A dilute Ta dopant in orthorhombic Ti₂Rh₅Al in Pbam, no. 55 was studied in r2SCAN, where its enthalpy of solution of Ta equals -1.75 eV, its Ta solution enthalpy at saturation equals -0.07 eV and its lattice volume change per dissolved tantalum atom equals 2.5 Å³.
A dilute Ta dopant in Ti₅Al₂C₃ MAX phase was studied in r2SCAN, where its enthalpy of solution of Ta equals -0.63 eV, its Ta solution enthalpy at saturation equals -0.19 eV and its lattice volume change per dissolved tantalum atom equals 1.3 Å³.
A dilute Ta dopant in trigonal Hf₆C in P3̄1m, no. 162 was studied in r2SCAN, where its enthalpy of solution of Ta equals 0.33 eV, its Ta solution enthalpy at saturation equals 0.33 eV and its lattice volume change per dissolved tantalum atom equals -4.7 Å³.
Within r2SCAN, a dilute Ta dopant in tetragonal Co₆AlSi in P4/mmm, no. 123 is found to have an enthalpy of solution of Ta of -0.41 eV, a Ta solution enthalpy at saturation of 0.80 eV and a lattice volume change per dissolved tantalum atom of 8.7 Å³.
Within r2SCAN, a dilute Ta dopant in tetragonal Co₈Pd in I4/mmm, no. 139 is found to have an enthalpy of solution of Ta of 0.16 eV, a Ta solution enthalpy at saturation of 2.82 eV and a lattice volume change per dissolved tantalum atom of 0.9 Å³.
Within r2SCAN, a dilute Ta dopant in orthorhombic ditungsten carbide is found to have an enthalpy of solution of Ta of -1.17 eV, a Ta solution enthalpy at saturation of -0.15 eV and a lattice volume change per dissolved tantalum atom of 1.7 Å³.
A dilute Ta dopant in orthorhombic Hf₃InN in Cmcm, no. 63 was studied in r2SCAN, where its enthalpy of solution of Ta equals 0.56 eV, its Ta solution enthalpy at saturation equals 0.56 eV and its lattice volume change per dissolved tantalum atom equals -3.6 Å³.
A dilute Ta dopant in trigonal Sc₂Zr₃N₄ in P3̄m1, no. 164 was studied in r2SCAN, where its enthalpy of solution of Ta equals 0.37 eV, its Ta solution enthalpy at saturation equals 0.37 eV and its lattice volume change per dissolved tantalum atom equals -5.3 Å³.
A dilute Ta dopant in cubic Co₁₀GaB₃ in Fm3̄m, no. 225 was studied in r2SCAN, where its enthalpy of solution of Ta equals -1.49 eV, its Ta solution enthalpy at saturation equals -0.12 eV and its lattice volume change per dissolved tantalum atom equals 2.4 Å³.
Within r2SCAN, a dilute Ta solute in CsCl-type RuSi in Pm-3m is found to have an enthalpy of solution of Ta of -0.56 eV, a Ta solution enthalpy at saturation of 0.54 eV and a lattice volume change per dissolved tantalum atom of 8.0 Å³.
A dilute Ta dopant in orthorhombic Ti₄GaN₂ in Cmcm, no. 63 was studied in r2SCAN, where its enthalpy of solution of Ta equals 0.11 eV, its Ta solution enthalpy at saturation equals 0.21 eV and its lattice volume change per dissolved tantalum atom equals 1.6 Å³.
A dilute Ta dopant in orthorhombic Ti₄BN₂ in Cmcm, no. 63 was studied in r2SCAN, where its enthalpy of solution of Ta equals -0.07 eV, its Ta solution enthalpy at saturation equals 0.24 eV and its lattice volume change per dissolved tantalum atom equals 1.7 Å³.
Within r2SCAN, a dilute Ta dopant in monoclinic ScZr₅N₄ in C2/m, no. 12 is found to have an enthalpy of solution of Ta of 0.58 eV, a Ta solution enthalpy at saturation of 0.58 eV and a lattice volume change per dissolved tantalum atom of -4.9 Å³.